Calculated properties

crystal; symmetry; system; theory; result
Ta₃TiB₄; Pmm2, no. 25; uniaxial strain ε = -1.2% along [001]; r2SCAN; "longest distance from Ta to its first shell of neighbours 2.554 Å; mean transverse strain 0.227 %"
VTaIn₆O₈; Pmm2, no. 25; +1.6% equibiaxial strain in (001); HSE06; "longest distance from Ta to its first shell of neighbours 1.876 Å; strain normal to the (001) plane -2.251 %"